Computed values

When the reaction Ru(PhEt)(chd)* → Ru(cyclo[C(CHCH3)CHCHCHCHCH])(chd)* + H* on Ru(0001) precovered with 5.0 H per nm² (1.59 nm² cell, PhEt: ethylbenzene, chd: 1,3-cyclohexadiene) is calculated with rev-vdW-DF2 (remark: the search may have missed a lower arrangement of the layer), the C-H separation at the saddle point for the dissociating bond is 1.47 Å, the magnitude of the TS imaginary frequency with the slab atoms held fixed is 847 cm^-1, the net atomic Bader charges summed over the adsorbate in the transition state is -0.16 e and the ZPE correction to E_a,fwd is -0.14 eV. We ran LAK + Landauer transport on the hcp Ru(0001) / 11 atomic planes of Ta-terminated WC-type TaN(0001) / hcp Ru(0001) junction (bottom/middle/top, surface cell ratio 16:13:16, ε_max = 1.4%, in-plane rotation of close-packed rows between adjacent crystals 14° (lower interface), 14° (upper interface)) (remark: the same calculation in r2SCAN missed its lab check on sharp joins of pure metals; an idealized interface; tunneling, so only an order of magnitude) and found that its ASR (area-specific resistance) is 65.7 fΩ m², its average probability of electron reflection is 99.1 % and its ballistic Landauer conductance per unit area is 0.01509 ×10¹⁵ S/m². We ran PBEsol on HSE06 geometries on Ti on Zr's site in monoclinic ZrO2 (space group P21/c) (charge +1, spin 1/2, about C1 symmetry, nucleus: Zr with 7 O at 2.04 to 2.26 Å, 2.26 Å from the atom with the most spin) (remark: not checked against measurements; a lower, rearranged state exists) and found that its quadrupolar coupling constant of ⁹¹Zr is -32.4 MHz. When an In atom (with a share of the trapped electrons; neighbours O at 2.15, 2.15 and 2.22 Å; nearest metal Zn at 2.67 Å; 3.53 Å from the defect) at interstitial H (charge -1; as a hydroxyl; nearest metals Zn at 2.4 Å, In at 2.5 Å, Zn at 2.5 Å, Zn at 2.9 Å and Ga at 3.1 Å) in low-density a-InGaZnO4 model with ρ = 4.75 g·cm⁻³ is calculated with DFT (r2SCAN) (remark: not checked against measurements; a learned potential made the glass; metals trap two of the electrons, and in HSE06 such forms are almost never as stable as charge +1; without the cell's charged background, about 0.2 eV higher per unit of positive charge; with the core hole its sign may differ), the initial-state In 1s core-level binding energy shift relative to the In average in the defect-free film is 0.24 eV and the initial-state In 1s core-level binding energy shift relative to the same atom in the defect-free structure is 0.45 eV. When S-doped Σ13 (431)[-111] symmetric tilt grain boundary in bcc Mo (substitutional at the most open Mo site, one solute per 1.01 nm²) is calculated with DFT (r2SCAN) (remark: this method missed its lab check; the solute relaxes over 1 Å off that site), the E_seg relative to a substitutional site in bulk Mo (negative if bound) is -0.85 eV. When a Mo atom (in Cl2MoO; bonded to O and 2 Cl, and to 3 Pt of the surface) of the adsorbed product of the step MoO2Cl2 → MoOCl2* + O* on bare Pt(111) (coverage 0.94 per nm²) is calculated with r²SCAN+rVV10 (remark: the program warned about the relaxation's electronic state; the product may have lower forms), the length of the Mo–O bond is 1.66 Å, the length of the Mo–Cl bond is 2.28 Å, the smallest r(Mo–Pt) to a substrate atom is 2.58 Å, the max. Mo-Pt bond length (adsorbate-substrate) is 3.00 Å and the height above the topmost non-hydrogen atom of the adsorbate-free surface is 2.3 Å. When the etch step (*O)2SiF2 + H2S(g) → (*O)SiF2(SH) + *OH (H2S breaking the Si-O back bond; once the site has reacted with 1 HF) on hydroxylated α-cristobalite SiO2(101) (4.9 OH/nm², single silanols) (1.63 nm² surface cell) is calculated with transition-state theory on HSE06-D3(BJ)//r²SCAN+rVV10 with a CCSD(T) cluster correction (remark: r2SCAN+rVV10 missed its lab check on barriers; a higher saddle may lie on the way), the log base 10 of the number of barrier crossings per second per open site from the gas at 25 °C and 1 Torr is -25.8, the log base 10 of the number of barrier crossings per second per open site from the gas at 250 °C and 1 Torr is -14.0, the log base 10 of the number of barrier crossings per second per open site from the gas at 600 °C and 1 Torr is -7.6, the log10 of the elementary-step rate constant in s⁻¹ from the adsorbed state at T = 25 °C is -23.2, the log10 of the elementary-step rate constant in s⁻¹ from the adsorbed state at T = 250 °C is -8.4 and the log10 of the elementary-step rate constant in s⁻¹ from the adsorbed state at T = 600 °C is -0.5. We ran B2GP-PLYP-D3(BJ)//ωB97X-D3(BJ) on the gas-phase dissociative electron attachment e⁻ + Zr(MeCp)Me(OMe) → Zr(MeCp)Me + OCH3⁻ (remark: not checked against measurements) and found that its thermochemical onset at 0 K is 3.71 eV. When N in an interstitial position (N_i) in m-HfO2 (at the energy minimum of the migration path) is calculated with DFT (r2SCAN) (remark: not checked against measurements), the ΔV_rel (q = +3, E_F = E_V) is 6.7 Å3 and the V_rel (q = +3, E_F = CBM) is 9.3 Å3. When the gas-phase reaction CH3C(O)OH + cyclo[NHSiH2NHSiH2] → CH3C(O)OSiH2NHSiH2NH2 (second reactant: a molecular model of a silazane ring of two Si; surface modeled: silicon nitride) is calculated with ωB97M-V//ωB97X-D3(BJ) (remark: not checked against measurements; a structure keeps a stray imaginary mode), the Δ_rH(298 K) is -141.1 kJ/mol, the reaction Gibbs free energy (T = 100 °C, p = 1 bar) is -85.4 kJ/mol, the reaction Gibbs free energy (T = 200 °C, p = 1 bar) is -69.9 kJ/mol, the reaction Gibbs free energy (T = 300 °C, p = 1 bar) is -54.6 kJ/mol and the reaction Gibbs free energy (T = 400 °C, p = 1 bar) is -39.4 kJ/mol. When Sn-for-B substitution in a suspended h-BN monolayer is calculated with dielectric-dependent range-separated hybrid r²SCAN (remark: the conduction band edge is a weakly bound state; such values missed their lab check), the donor ionization energy (+1/0) is 7.00 eV and the acceptor level (0/-1) below E_c is 3.93 eV. We ran DFT (r2SCAN) on a vacancy of O in HfZrO4 (space group Pc) (polar orthorhombic phase, Hf and Zr in alternate (001) planes, charge -2, on the O site with 2 Hf at 2.13 to 2.25 Å and 2 Zr at 2.13 to 2.26 Å) (remark: the vacancy's electrons may be shared out unevenly) and found that its Bader effective charge of an individual Zr atom at a distance of 1.9 Å from the defect center is 2.11 e, its Bader effective charge of an individual Zr atom at a distance of 2.0 Å from the defect center is 2.03 e, its Bader effective charge of an individual Hf atom at a distance of 2.1 Å from the defect center is 2.03 e, its Bader effective charge of an individual Hf atom at a distance of 2.2 Å from the defect center is 2.20 e, its Bader effective charge of an individual O atom at a distance of 2.4 Å from the defect center is -1.37 e and its Bader effective charge of an individual O atom at a distance of 2.5 Å from the defect center is -1.33 e. We ran optB88-vdW//rev-vdW-DF2 on a ScSi(0 2 1) slab (space group Cmcm, No. 63) (outer planes as cut: Sc/Sc/Si/Si at depths of 0.0/0.2/1.3/1.8 Å, axes: 4.0 × 9.9 × 3.7 Å) (remark: not checked against measurements) and found that its surface energy γ (at mid-range chemical potentials) is 1.98 J/m². We ran optB88-vdW//rev-vdW-DF2 on dissociation of adsorbed SiH3I into SiH2I* and H* on Si-terminated t-WSi2(112) (tetragonal) (remark: not checked against measurements) and found that its reaction energy with each species adsorbed separately is -1.16 eV. We ran rev-vdW-DF2 on subsurface C interstitial at the Si-terminated IrSi(011) surface (axes b < a < c, 1.3 C atoms/nm², most stable site 2.15 to 4.3 Å deep) (remark: a whole plane shifted sideways, so it may depend on the slab's size) and found that its C vib. freq. (fixed host, min. of 3 modes) is 385 cm^-1, its middle of the three vibrational frequencies of C (host atoms fixed) is 515 cm^-1 and its C local vibrational mode (LVM) frequency, highest of three, host frozen is 791 cm^-1. We ran a collision-limit estimate on ωB97M-V//PBE0-D3(BJ) on the gas-phase reaction GaMe3(NH3) → GaMe3 + NH3 (remark: not checked against measurements) and found that its upper limit of log10 k∞ (k∞ in s⁻¹) at 200 °C is 10.2, its upper limit of log10 k∞ (k∞ in s⁻¹) at 300 °C is 11.4 and its upper limit of log10 k∞ (k∞ in s⁻¹) at 400 °C is 12.2. We ran r²SCAN+rVV10 on the surface obtained from clean α-Al2O3(0001) by exchanging 2.9 O/nm² for 2 Cl apiece (1.37 nm² surface cell) and found that its number of broken back bonds per cell is 0.0. When inward diffusion of O at the ferromagnetic Co(0001) surface (O at 2.1 at./nm², from its strongest binding site on the surface to its strongest within 2.15 Å below it) is calculated with RPBE + harmonic transition-state theory on rescaled rev-vdW-DF2 geometries and vibrations, the rate constant at 200 °C expressed as log₁₀(k/s⁻¹) is -15.0, the rate constant at 300 °C expressed as log₁₀(k/s⁻¹) is -10.1 and the rate constant at 400 °C expressed as log₁₀(k/s⁻¹) is -6.6. When the TaSi2(10-12) slab with one As atom substituted at the Ta site 1.2 Å below its Si-terminated surface is calculated with r²SCAN+rVV10 on rescaled rev-vdW-DF2 geometries (remark: the same calculation in rev-vdW-DF2 missed its lab check on pure metals; metastable, as the impurity lies lower away from the site; reference state: metastable, as a structure with a displaced host atom lies lower), the seg. energy (ref. like site at depth 4.2 Å, negative favors this site) is -1.80 eV. When the reaction N-H* + Hf(NMe2)4 → N-Hf(NMe2)3* + HNMe2 (Hf(NMe2)4 = tetrakis(dimethylamido)hafnium) at a full inhibitor layer of hexafluoroacetylacetone (enol) (bound by Hhfac + NH2* → C5HO2F6* + NH3; 1.7 per nm²) on a-Si3N4 with an areal density of 4.3 per nm² for NH2 and 4.3 per nm² for NH (surface cell area 1.16 nm², p = 10 Pa) is calculated with transition-state theory on HSE06-D3(BJ)//r²SCAN+rVV10 (remark: not checked against measurements; its edge-sharing tetrahedra may be unusually reactive; one patch of a glass that a learned potential made; the slab has a lower form; with estimated vibrations), the Arrhenius E_a of the reaction from the adsorbed state at 250 °C is 2.12 eV, the log10 k_fwd (k_fwd in s⁻¹, adsorbed reactant) at 250 °C is -11.9 and the log10 of the reaction probability at 250 °C is -26.4. We ran HSE06 on r²SCAN geometries on an O atom (bonded to 2 In and 2 Zn at 1.95 to 2.35 Å) in amorphous In-Ga-Zn oxide (In:Ga:Zn = 5:1:3) (defect-free, quenched sample 4) (remark: such values missed their lab check; a learned potential made the glass) and found that its NQCC C_Q for ¹⁷O is 2.46 MHz. We ran RPBE on rescaled r²SCAN geometries on an excess hydrogen atom in a-WSi2 (in one cell, at the most stable site, with nearby atoms W 1.84, W 1.92, Si 2.27 Å away, without zero-point energy) (remark: not checked against measurements; a cell of the glass isn't fully settled; a learned potential made the glass) and found that its solution energy E_sol at the lowest-energy site (per atom, referenced to H2 gas) is 0.22 eV. When B incorporated on the Si sublattice (B_Si) in HfO4Si (space group I41/amd, No. 141) (charge 0, spin 1/2, about Cs symmetry, nucleus: Hf with 8 O at 2.12 to 2.31 Å, 4.42 Å from the atom with the most spin) is calculated with hybrid DFT (HSE06) (remark: the isotropic part lacks core polarization), the smallest-magnitude principal value of the ¹⁷⁷Hf hyperfine tensor is -1.85 MHz, the ¹⁷⁷Hf principal hyperfine coupling constant (middle by magnitude) is -1.90 MHz and the largest-magnitude principal value of the ¹⁷⁷Hf hyperfine tensor is -2.06 MHz. We ran LAK on LuNiSi2 (space group Cmcm, No. 63) (r2SCAN-optimized geometry with lattice parameters a < c < b) and found that its v_F (Fermi-surface average) is 7.17 ×10⁵ m/s.